r2SCAN predicts that orthorhombic Ag3SF2 (Immm, #71) has an intrinsic (phonon-limited) resistivity along the easy transport direction at 300 K of 28.20 uOhm cm.
HSE06 gives CdZnGe2As4 (I-4) a calculated bandgap energy of 0.68 eV.